intermetallic MgAgCu (space group P4/nmm), Fe replacing Cu (Fe$_\text{Cu}$), 1 in 8; DFT-LDA; average DOS within approximately ±0.4 eV of the Fermi level 0.387 states/eV per atom; spin polarization near the Fermi level -20.10 %; net spin magnetisation per cell 2.269 Bohr magnetons; maximum site-projected spin moment 2.285 Bohr magnetons
WMoGeSi3 (space group P4/mmm), neutral Ge-on-Mo antisite, 48-atom cell; r2SCAN meta-GGA; average DOS within approximately ±0.4 eV of the Fermi level 0.188 states/eV per atom
intermetallic BaCa$_{2}$Mg (space group P4/mmm), Zn replacing Mg (Zn$_\text{Mg}$), 1 in 8; r2SCAN+D3(BJ)-ATM+SOC; average DOS within approximately ±0.4 eV of the Fermi level 1.129 states/eV per atom
intermetallic Mg$_{8}$LaZn$_{4}$ (space group C2/m), Li replacing Mg (Li$_\text{Mg}$) (12-fold site), 1 in 16; HSE06 hybrid DFT (remark: doubtful); average DOS within approximately ±0.4 eV of the Fermi level 0.295 states/eV per atom
Zr$_{2}$AlC (zirconium aluminum carbide) (space group R$\bar{3}$m); HISS; average DOS within approximately ±0.4 eV of the Fermi level 0.247 states/eV per atom
intermetallic Ti$_{4}$AuAg (space group P4/mmm), neutral Au vacancy defect (Vac$_\text{Au}$), 24-atom cell; r2SCAN meta-GGA; average DOS within approximately ±0.4 eV of the Fermi level 0.764 states/eV per atom
intermetallic Zr$_{2}$Ir$_{3}$In$_{2}$ (space group R$\bar{3}$m), neutral Zr vacancy defect (Vac$_\text{Zr}$), 28-atom cell; r2SCAN+D3(BJ)-ATM; average DOS within approximately ±0.4 eV of the Fermi level 0.400 states/eV per atom
Hf$_{2}$NiAs (hafnium nickel arsenide) (space group P2$_{1}$/m); optB88-vdW; average DOS within approximately ±0.4 eV of the Fermi level 0.678 states/eV per atom
V2Mn3Ru3 (space group R3m), neutral Mn vacancy (next to 3 Mn, 5 Ru and 6 V), 32-atom cell; DFT (PBEsol) (remark: doubtful); average DOS within approximately ±0.4 eV of the Fermi level 0.870 states/eV per atom; spin polarization near the Fermi level 50.82 %; net spin magnetisation per cell 20.73 Bohr magnetons; maximum site-projected spin moment 2.984 Bohr magnetons
intermetallic Pt$_{5}$InBi (space group P4/mmm), neutral Pt vacancy defect (Vac$_\text{Pt}$) (12-fold site), 28-atom cell; DFT (PBEsol); average DOS within approximately ±0.4 eV of the Fermi level 0.426 states/eV per atom
ordered Ge$_{1.5}$Si$_{5.5}$C (space group P1); r2SCAN+SOC; average DOS within approximately ±0.4 eV of the Fermi level 0.086 states/eV per atom
TaW$_{3}$Se$_{8}$ (tantalum tungsten selenide) (space group Pmm2); r2SCAN+rVV10; average DOS within approximately ±0.4 eV of the Fermi level 0.259 states/eV per atom
LaIr$_{4}$Se$_{8}$ (lanthanum iridium selenide) (space group R$\bar{3}$m), P replacing Se (P$_\text{Se}$) (site 1 of 2), 1 in 16; DFT (PBEsol); average DOS within approximately ±0.4 eV of the Fermi level 0.301 states/eV per atom
intermetallic MgYSn$_{2}$ (space group I$\bar{4}$2m); LAK; average DOS within approximately ±0.4 eV of the Fermi level 0.255 states/eV per atom
Ca4Pt3Ag (space group R-3m), neutral Ca-on-Pt antisite (8-fold site), 32-atom cell; DFT (PBEsol); average DOS within approximately ±0.4 eV of the Fermi level 0.409 states/eV per atom
cobalt monosilicide (CoSi) (space group P2$_{1}$/c), Ir replacing Co (Ir$_\text{Co}$), 1 in 16; DFT (PBEsol); average DOS within approximately ±0.4 eV of the Fermi level 0.242 states/eV per atom
intermetallic V$_{2}$MoAu (space group P4/mmm); vdW-DF3-opt2; average DOS within approximately ±0.4 eV of the Fermi level 1.109 states/eV per atom
intermetallic LaPdCd (space group P31m), neutral Cd vacancy defect (Vac$_\text{Cd}$), 27-atom cell; HSE06 hybrid DFT; average DOS within approximately ±0.4 eV of the Fermi level 0.604 states/eV per atom
Zr2Ti5N7 (space group I4/mmm); r2SCAN+SOC; average DOS within approximately ±0.4 eV of the Fermi level 0.398 states/eV per atom
Ba$_{2}$AuCu$_{3}$As$_{4}$ (barium gold copper arsenide) (space group P$\bar{4}$m2); optB88-vdW; average DOS within approximately ±0.4 eV of the Fermi level 0.401 states/eV per atom
ScAl$_{2}$Si (scandium aluminum silicide) (space group P4/mmm); DFT-LDA; average DOS within approximately ±0.4 eV of the Fermi level 0.401 states/eV per atom
Zr3MnAl3Si2 (space group P-62m), neutral Zr-on-Si antisite, 27-atom cell; DFT (PBEsol); average DOS within approximately ±0.4 eV of the Fermi level 0.653 states/eV per atom
intermetallic PuPt$_{5}$ (space group F$\bar{4}$3m), Ni replacing Pt (Ni$_\text{Pt}$) (6-fold site), 1 in 20; DFT-LDA (remark: not the ground state); average DOS within approximately ±0.4 eV of the Fermi level 1.808 states/eV per atom; spin polarization near the Fermi level 62.19 %; net spin magnetisation per cell 15.43 Bohr magnetons; maximum site-projected spin moment 4.388 Bohr magnetons
Zr$_{3}$CoPtNiAl$_{3}$ (space group P3); DFT (PBEsol); average DOS within approximately ±0.4 eV of the Fermi level 0.487 states/eV per atom
intermetallic TaTcIrAl (space group F$\bar{4}$3m), Nb replacing Ta (Nb$_\text{Ta}$), 12.5% Nb; r2SCAN meta-GGA; average DOS within approximately ±0.4 eV of the Fermi level 0.049 states/eV per atom
Ta$_{2}$NbWC$_{3}$ (tantalum niobium tungsten carbide) (space group R3m), neutral Ta-on-W antisite defect (Ta$_\text{W}$), 28-atom cell; vdW-DF-C09; average DOS within approximately ±0.4 eV of the Fermi level 0.371 states/eV per atom
NbWV$_{2}$S$_{8}$ (niobium tungsten vanadium sulfide) (space group Pmm2), neutral S vacancy defect (Va$_\text{S}$) (next to 2 Nb and 1 V), 24-atom cell; rVV10; average DOS within approximately ±0.4 eV of the Fermi level 0.509 states/eV per atom; net spin magnetisation per cell 0.000 Bohr magnetons; maximum site-projected spin moment 0.000 Bohr magnetons
VMo2 (space group I4/mmm); r2SCAN meta-GGA; average DOS within approximately ±0.4 eV of the Fermi level 0.547 states/eV per atom
BaZn$_{2}$AlGe (barium zinc aluminum germanide) (space group I4mm), neutral Zn vacancy defect (Vac$_\text{Zn}$), 25-atom cell; r2SCAN+SOC; average DOS within approximately ±0.4 eV of the Fermi level 0.323 states/eV per atom
intermetallic VIr$_{8}$Ni$_{2}$ (space group P$\bar{1}$), Pd replacing Ir (Pd$_\text{Ir}$) (site 4 of 4), 1 in 24; HSE06 hybrid DFT; average DOS within approximately ±0.4 eV of the Fermi level 0.688 states/eV per atom
SrZn$_{2}$AlGe (strontium zinc aluminum germanide) (space group C2); r2SCAN meta-GGA; average DOS within approximately ±0.4 eV of the Fermi level 0.207 states/eV per atom
Ti23PdIr8 (space group I-4m2); r2SCAN+SOC; average DOS within approximately ±0.4 eV of the Fermi level 1.141 states/eV per atom